Calculated properties

Crystal  Space group  Functional  Remark  Bulk modulus B0 [GPa]
Pt2AuCu3  P4/mmm  PBEsol  -  207
MgNiSi  #129  PET-OMAD-S (machine-learned potential)  -  89
Hf3S3SeTe2  #157  HSE06+D3(BJ)  -  42
Ti2PtAl3  #65  EAM (force field)  doubtful: it relaxed to a cell whose proportions differ from the given one's by over 8%  108
V2MoRh  #225  PET-OMat-S (machine-learned potential)  -  213
Ti8ZnPt3  #12  SevenNet-l3i5 (machine-learned potential)  -  154
Ge3SiO8  Cmmm  PBEsol  -  245
Mg2ScZrAu2Ag2  #115  PET-OMat-S (machine-learned potential)  -  90
ZrPbO4  #119  PBEsol  -  150
CrSnS2  #166  MACE-MPA-0 (machine-learned potential)  not the ground state  52
LaAgOSe  #129  vdW-DF2  -  60
Cu2ZnTiS4  #121  PET-MAD-S 1.6 (machine-learned potential)  -  83
Zn3Se2Te  #44  B3LYP  -  50
Cd6Se3TeS2  #157  PBEsol  -  53
Y3Co2Ga  #123  HSE06  -  68
K2CaHfS4  #10  optB86b-vdW  -  48